With vdW-DF-C09, we obtain for Cl6TaTl2 (P-3m1) a ΔH_f of -1.41 eV/atom. Calculations on the point defect Sn_Sc in NiAs-type scandium monotelluride (P63/mmc) (substitution level 1/24) with HSE06 hybrid DFT yield an electronic DOS in a window of about ±0.4 eV centered on the Fermi energy of 0.527 states/eV per atom. With AM05, we obtain for the point defect Zn_Ni in Ni2PdS4 (I41/amd) (substitution level 1/8) (remark: doubtful: it includes the strain energy of another functional's geometry) a substitution energy E_sub of 0.75 eV. With HSE06 hybrid DFT, we obtain for the (110) surface of Pb4GeTe5 (I4) (14.2 Å film) a calculated smallest valence-to-conduction band gap at the same k-point of 1.594 eV. Calculations on Ni2Se3 (R-3c) with HSE06 hybrid DFT (remark: doubtful: it includes the strain energy of another functional's geometry) yield a ΔH_f of -0.26 eV/atom. Calculations on the (100) surface of Ag2CuInS4 (I-4) (8.4 Å film) with GGA-PBEsol yield a calculated electronic band gap of 0.00 eV. With HSE06 hybrid DFT, we obtain for K5HBr4 (I4/mmm) a calculated widest DOS gap near the Fermi level E_F of 4.176 eV and a calculated energy gap between occupied and unoccupied states of 4.176 eV. Calculations on the point defect Bi_Se in ordered Cd0.5Hg0.5Se (I-42d) (substitution level 1/16) with GGA-PBEsol yield a substitution energy E_sub of 1.80 eV. With r2SCAN meta-GGA, we obtain for CoGeTi (P63mc) a ΔH_f of -0.52 eV/atom. With r2SCAN meta-GGA, we obtain for GeLa3N (100) (P4/mbm) (10.5-Å-thick slab) an E_vac − E_F of 2.06 eV. With r2SCAN meta-GGA, we obtain for the point defect V_Zn⁰ (9-fold site) in Au2Ca3Zn9 (C2/m) (supercell size: 28 atoms) an average outward relaxation of the first-neighbor shell around the defect of -0.038 Å and a maximum displacement of a host atom from its unrelaxed position of 0.284 Å. With HSE06+D3(BJ), we obtain for the point defect V_S⁰ (next to 2 Ta and 1 W) in S4TaW (Pmmn) (supercell size: 24 atoms) an electronic DOS in a window of about ±0.4 eV centered on the Fermi energy of 0.214 states/eV per atom. Calculations on AuCu4HgS8Sb2 (Amm2) with PET-OMat-S (machine-learned potential) yield a volume per atom of 21.8 Å3/atom. With r2SCAN+rVV10, we obtain for Co7Ga (Fm-3m) an electronic DOS in a window of about ±0.4 eV centered on the Fermi energy of 0.779 states/eV per atom, a spin polarization near the Fermi level of -64.85 % and a largest local spin magnetic moment μ_spin of 1.916 Bohr magnetons. With DFT-LDA, we obtain for the point defect Bi_Ta in anti-CdI2-type tantalum hemicarbide (substitution level 1/18) an electronic DOS in a window of about ±0.4 eV centered on the Fermi energy of 0.312 states/eV per atom. With GGA-PBEsol, we obtain for Hf3Ir4Ni4Zr (Cm) a ΔH_f of -0.65 eV/atom.